r2SCAN gives a (01-12)-oriented Mn3FeSi4 surface (R3) (half a plane of Si termination above Si, MnSi and Fe) a work function of 4.77 eV. r2SCAN gives a (110)-oriented zinc gallate surface (Imma) (half a plane of Ga termination above ZnGaO4, from the bulk band edges) an electron affinity of 4.29 eV. r2SCAN predicts that the neutral arsenic vacancy in CaGa2As2 (R-3m) (arsenic chemical potential at its upper limit) has a unrelaxed formation energy of 3.58 eV. r2SCAN predicts that the (0001) surface of SrLaPd4In2 (P-6m2) (ending in Pd over In and, on the other side, ending in Sr over Pd) has a mean surface energy of 0.79 J/m² and a mean tensile surface stress averaged over directions of 0.2 N/m. r²SCAN+U predicts that the (100) surface of Mn(PO4)F (P-1) (ending in half a plane of Mn over F, from the bulk band edges) has an electron affinity of 7.26 eV. r²SCAN+rVV10 with HSE06 band edges predicts that C6H3N2SBr (P-1) has a p type limit above valence band of 1.40 eV and a n type limit below conduction band of 0.69 eV. r²SCAN+rVV10 predicts that a (102)-oriented HgBeTe2 surface (I-42d) (Te termination above Hg2Be2Te2) has a surface energy of 0.39 J/m2. r²SCAN+rVV10 gives a hole trapped by its own lattice distortion in tetradymite (Bi2Te2S) (R-3m) (remark: no self-trapped carrier was found) a trapping energy of 0.00 eV. HSE06 gives Nb on Hf's site in LaCuHf2N4 (Cmcm) a transition level above valence band (+1/0) of 0.79 eV, a transition level below conduction band (+1/0) of 0.22 eV, a transition level above valence band (0/-1) of 0.92 eV and a transition level below conduction band (0/-1) of 0.09 eV. r²SCAN on a learned potential's paths predicts that Pd migration by the interstitial mechanism in Sc2Pd3Sn2 (R3m) (path: the easiest) has a migration barrier of 1.81 eV. r²SCAN with HSE06 band edges gives O on As's site in CuAu-ordered GaAlAs2 (P-4m2) (in the growth that favours it most) a formation energy with Fermi level in mid gap of 2.79 eV. r2SCAN predicts that a (100)-oriented C1b MnAuSn surface (half a plane of Au termination above MnSn) has a tensile surface stress averaged over directions of 0.4 N/m. r²SCAN with HSE06 band edges predicts that Pm on Ca's site in Sr4CaO5 (I4/m) (remark: further charges may be stable; 4f levels left out) has a transition level above valence band (+1/0) of 4.87 eV and a transition level below conduction band (+1/0) of 0.02 eV. r²SCAN+rVV10 gives the (112) surface of CuAu-I ordered InGaAs2 (P-4m2) (ending in As over InGa) an outer atoms move out from slab middle (As) of 0.26 Å. HSE06 gives diffusion of interstitial chlorine in aluminum nitride (q=-1) (remark: r2SCAN's barrier changed by +0.32 eV from the smaller supercell to the larger, so it may not be converged in the cell's size; r2SCAN's value in the smaller cell, where this and the later corrections are taken, differs from the larger cell's by 0.33 eV; this method missed its lab check) a migration barrier (within the (0 0 1) plane) of 1.12 eV. r²SCAN with HSE06 band edges gives an erbium dopant on a palladium site in PdB2O4 (I-42d) (site 4a: 0 0 0) (remark: further charges may be stable) a zero phonon line (hole capture at charge 0) of 2.19 eV, a relaxation energy (hole capture at charge 0) of 0.57 eV, a mean phonon energy (hole capture at charge 0) of 96 meV, a lower bound on the Huang Rhys factor (hole capture at charge 0) of 5.9, a classical barrier to nonradiative capture (hole capture at charge 0) of 1.15 eV and an emission peak if radiative (hole capture at charge 0) of 1.62 eV. HSE06 gives a hydrogen interstitial in Cu2HgSiTe3Se (Cm) a transition level above valence band (+1/-1) of 0.46 eV and a transition level below conduction band (+1/-1) of 0.25 eV. HSE06 gives an oxygen dopant on an arsenic site in Al5As3S3 (Pmm2) (1c site (0.5, 0, 0.26)) (remark: further charges may be stable) a transition level above valence band (+1/-1) of 1.42 eV and a transition level below conduction band (+1/-1) of 0.89 eV. r²SCAN+rVV10 predicts that a random solid solution of Pt0.762Ir0.238S2 (P-3m1) has a mean nearest neighbour distances (Pt–S) of 2.39 Å and a mean nearest neighbour distances (Ir–S) of 2.36 Å. DD-RSH-CAM predicts that a hydrogen interstitial in KSc2F7 (Cmmm) has a transition level above valence band (+1/-1) of 8.88 eV and a transition level below conduction band (+1/-1) of 4.05 eV. r²SCAN+rVV10 gives a single Bi ↔ In site swap in Bi2In4S9 (P21/m) (charge: 0) an energy to exchange two nearby atoms of 1.11 eV. r²SCAN+rVV10 with HSE06 band edges gives the selenium vacancy in Bi2Ge2Se5 (P-3m1) (2d (1/3, 2/3, z) with z = 0.41) (remark: further charges may be stable; By its imaginary polar vibration the perfect crystal would distort at 0 K, and these numbers are for the undistorted form) a zero phonon line (hole capture at charge +1) of 0.51 eV, a relaxation energy (hole capture at charge +1) of 0.21 eV, a mean phonon energy (hole capture at charge +1) of 12 meV, a lower bound on the Huang Rhys factor (hole capture at charge +1) of 17.4, a classical barrier to nonradiative capture (hole capture at charge +1) of 0.11 eV and an emission peak if radiative (hole capture at charge +1) of 0.31 eV. r²SCAN with HSE06 band edges predicts that the gallium vacancy in Ga4AsP3 (P-43m) (growth conditions giving the lowest defect formation energy) (remark: further charges may be stable) has a formation energy with Fermi level in mid gap of 2.99 eV. r²SCAN with HSE06 band edges gives interstitial Se in Mg5SeS4 (I4/mmm) a unpaired electrons (charge +2) of 0.00, a unpaired electrons (charge +1) of 1 and a unpaired electrons (charge 0) of 0.00.